Computed values

## Hg3Ga2Sn6I14Br2Cl8 (#2), (001) face
HSE06, with the vacuum from r²SCAN+rVV10 results
electron affinity by HSE06 at the most stable face: 5.33 eV

## Ni2Cu2Zn3Sn (#122), (110) face
DFT (r2SCAN) results
remark: on (110), next to Ni
barrier to splitting adsorbed H2 in r2SCAN: 0.12 eV
transition-state energy for splitting H2 in r2SCAN: -0.13 eV

## Li2PbGeS3 (#160)
a fit to the RPA's screening (on r²SCAN's bands) results
inverse range of the screening: 1.20 Å⁻¹

## LiUO3Cl (Imma)
r²SCAN+rVV10 results
bulk modulus: 48 GPa